Calculated properties

Calculations on Ag2SnBiTe4 [Imma] (Imma order with 62% unlike pairs) with r2SCAN yield an atomic volume of 28.9 Å3/atom.